{"compound": "ordered Al0.25In0.75N", "space_group": "No. 186", "method": "PBE+D3(BJ)", "calculated energy band gap [eV]": 0.60}
{"compound": "O7Sc2SiTi(010)", "space_group": "No. 8", "system": "t_film = 8.7 Å", "method": "hybrid DFT (HSE06)", "calculated energy band gap [eV]": 5.65}